First-principles data

crystal, case, theory, "R(Cu-P_LG) in the reactant, LG = leaving group [Å]", cumulative Wiberg-Mayer bond order of the leaving ligand to the remaining fragment, relaxed stretching force constant of the bond being broken [N/m], Bader charge of the leaving ligand in the reactant [e], electronic dissociation energy to unrelaxed fragments [kJ/mol]
gas-phase reaction Cu(acac)(PF3) → Cu(acac) + PF3, acac: acetylacetonato, PBE0-D3(BJ), 2.063, 0.66, 205, 0.05, 166
gas-phase reaction CuCl(PF3) → CuCl + PF3, -, PBE0-D3(BJ), 2.092, 0.58, 186, 0.13, 165
gas-phase reaction CuCp(PF3) → CuCp + PF3, -, PBE0-D3(BJ), 2.044, 0.72, 233, 0.03, 200
gas-phase reaction Cu(acac)(PMe3) → Cu(acac) + PMe3, acac: acetylacetonato, PBE0-D3(BJ), 2.122, 0.55, 174, 0.22, 207
the gas-phase reaction Cu(nacnac)(PMe3) → Cu(nacnac) + PMe3, "nacnac: N,N'-dimethyl-2,4-pentanediiminato", PBE0-D3(BJ), 2.135, 0.50, 161, 0.16, 183
gas-phase reaction Cu(acac)(PH3) → Cu(acac) + PH3, acac: acetylacetonato, PBE0-D3(BJ), 2.109, 0.53, 170, 0.15, 165